At the r²SCAN level, the (1 0 0) surface of CNTi$_{4}$ (Cmmm, #65) (film thickness 7.1 Å) shows a work function of 3.66 eV. According to MACE-MPA-0 (machine-learned potential), an Al-on-Sn substitution (AlSn) in ordered Sn$_{0.5}$Ge$_{0.5}$Se$_{2}$ (P$\bar{3}$m1, #164) (1-in-4 replacement) (remark: doubtful: it includes the strain energy of another functional's geometry) has a substitutional energy of -0.64 eV. At the GGA-PBE level, Al$_{4}$TaTi (Amm2, #38) (remark: doubtful: it includes the strain energy of another functional's geometry) shows an E$_{f}$ of -0.34 eV per atom. According to MACE-MPA-0 (machine-learned potential), Cl$_{8}$Li$_{2}$MnNa$_{4}$ (I4/mmm, #139) has a max. Γ phonon freq. (computed cell) of 251.2 cm-1.